r²SCAN run on C3MnY3 (space group Cmcm) finished: crystal density = 5.32 g/cm3, formation energy with respect to competing phases = 22 meV/atom, cohesive energy per atom = 5.90 eV atom⁻¹, DOS(EF) = 0.36 per eV per atom
r²SCAN run on PdSn6Sr2 (space group Cmce) finished: crystal density = 6.42 g/cm3, formation energy with respect to competing phases = 9 meV/atom, cohesive energy per atom = 3.55 eV atom⁻¹, DOS(EF) = 0.30 per eV per atom